Computed values

Compound	Space group	Method	Result
CaMgAg2Ga2	P-3m1	DFT-r2SCAN	single-crystal elastic constant C11 135 GPa; single-crystal elastic constant C12 55.5 GPa; single-crystal elastic constant C13 28.2 GPa; single-crystal elastic constant C33 77.6 GPa; single-crystal elastic constant C44 23.3 GPa; single-crystal elastic constant C14 7.4 GPa
ZrHf6Sc2	C2/m	DFT-r2SCAN	real part of the dielectric constant at a wavelength of 633 nm -1.5; ε2 at 633 nm 19
CoTe2O5	Pbcn	r²SCAN+U	energy above the ground-state hull 25 meV atom⁻¹; ρ 5.57 g cm⁻³; formation energy per atom including spin-orbit coupling -1.198 eV/atom
ZrHfBiO6	Cmm2	DFT-r2SCAN	number of electrons in occupied 4d states per Zr atom 1.7; zirconium 4d band centre (filled states only, valence band top at zero) -3.98 eV; number of electrons in occupied 2p states per O atom 5.0; oxygen 2p band centre (filled states only, valence band top at zero) -3.10 eV
Ti4Fe8GeSi3	R-3m	DFT-r2SCAN	density-of-states mass of conduction electrons 9.1 m₀; effective DOS Nc (T = 300 K) 6.9e+20 per cm³; spacing of the two lowest CBs 0.00 eV; effective mass of a hole (m*h) 0.61 m₀; hole DOS effective mass 1.1 m₀; VB effective density of states at 300 K 2.8e+19 per cm³
C24H28B2CaN16O2	P-1	r²SCAN+rVV10	main component Vzz of the EFG tensor at Ca -1.97 ×10²¹ V/m²; asymmetry parameter η of the Ca EFG tensor 0.77; magnitude of CQ(Ca) 1.94 MHz; highest Ca NQR frequency 0.391 MHz; main component Vzz of the EFG tensor at B -0.054 ×10²¹ V/m²; asymmetry parameter η of the B EFG tensor 0.68
MnSnO3	C2/c	r²SCAN+U shifted to the HSE06 gap	n at 589 nm along the indicatrix axis 11° from the crystallographic c axis 1.96; RI at 589 nm (along b) 1.96; refractive index for 589 nm light polarised at an angle of 17° to the a-axis 1.99
ZrInI6	C2	DFT-HSE06	calculated min. direct gap 0.62 eV
Zn2Cu6Pt	C2/m	DFT-r2SCAN	minimum Cu–Cu interatomic distance 2.47 Å; distance between the nearest copper and zinc atoms 2.55 Å; distance between the nearest platinum and copper atoms 2.61 Å
K2PO3F	Pnma	r²SCAN shifted to the HSE06 gap	index of refraction along a at a wavelength of 589 nm 1.49; RI at 589 nm (along b) 1.51; nc(589 nm) 1.51
Al5Pd3La	Cmcm	DFT-r2SCAN	DOS at the Fermi level 0.38 per eV per atom
PdIrSc2	P4/mmm	DFT-r2SCAN	reflection dip wavelength λ_dip 410 nm; dip reflectance 28 %
AuCa8P5	I-4	r²SCAN + SOC	magnitude of the valence-band spin splitting 19 meV; conduction-band spin splitting 400 meV
SnAlPd4Ba2	P-3m1	DFT-r2SCAN	worst-axis ρ0λ 173 ×10⁻¹⁶ Ω m²
Pb3AgLa5	P63/mcm	DFT-r2SCAN	mean net atomic charge of La from Bader analysis 1.25 e; mean net atomic charge of Ag from Bader analysis -0.87 e; mean net atomic charge of Pb from Bader analysis -1.79 e
Y2IrSi	P21/m	DFT-r2SCAN	bulk modulus B0 97 GPa